{"compound": "wurtzite GaN", "space_group": "P63mc", "system": "S on N's site next to a vacancy of Ga, charge +1, spin 3/2, about C3v symmetry, nucleus: Ga with 4 N at 1.93 to 1.94 Å, 1.94 Å from the atom with the most spin, mean of 3 alike", "method": "HSE06", "remark": "the ground state is unsure; the isotropic part lacks core polarization", "smallest-magnitude principal value of the ⁶⁹Ga hyperfine tensor [MHz]": -30.0, "⁶⁹Ga A-tensor eigenvalue of intermediate magnitude [MHz]": -33.5, "⁶⁹Ga A-tensor eigenvalue of largest magnitude [MHz]": -34.3}